Calculated properties

formula; symmetry; system; theory; remark; result
PtPd(110); I4_1/amd; t_film = 5.6 Å; rev-vdW-DF2; -; workfunction 5.43 eV
In2AlGaS6; P1; -; r2SCAN; -; "D_calc 3.508 g/cc; mean NN distance 2.276 Å; lattice parameter a 6.760 Å; cell parameter along the b axis 6.760 Å; c 7.257 Å; average distance between Ga and its 4 nearest neighbours 2.299 Å"
Au5Sb; R32; neutral Va_Au (next to 10 Au and 2 Sb), 24-atom supercell, Au-rich conditions; r2SCAN+D4; doubtful: it includes the strain energy of another functional's geometry; formation energy E_f 0.14 eV
Ga4Al2As5P; P1; -; r2SCAN; -; mean atomic volume 22.4 Å³ per atom
Bi2Sb4Se6Te3; -; sheet; LDA; -; conduction band minimum below the vacuum level 5.17 eV
BiSbS3; R3m; sheet, 2 layers thick; LDA; doubtful; conduction band minimum below the vacuum level 5.56 eV
Al3As2Sb(11-20); P3m1; t_film = 10.3 Å; PBEsol; -; ionization potential (IP) 5.06 eV
Cs2AgBiCl6 double perovskite; Fm-3m; Ti_Bi, substituted fraction x = 1/4; PBE; -; "total magnetization of the cell 0.998 μ_B; max. atomic spin moment m_s 0.883 μ_B"
orthorhombic MnCoSi(100); Pnma; t_film = 5.7 Å; LDA; -; "near-Fermi-level density of states (DOS, window half-width ≈ 0.2 eV) 0.694 states/eV per atom; spin polarisation of the electronic states near the Fermi level -24.84 %; max. atomic spin moment m_s 3.613 μ_B"
HfTiSi2O8; Cmmm; neutral F_i, periodic cell with 24 atoms; PBE; -; largest host-atom relaxation distance 1.280 Å
TaW2C3; P-6m2; neutral Ta_W, 24-atom cell, chemical potentials of the pure elements; PET-OMat-S (machine-learned potential); -; formation energy E_f -0.12 eV
fergusonite LaNbO4(010); C2/c; t_film = 17.1 Å; PBEsol; -; ionization potential (IP) 6.90 eV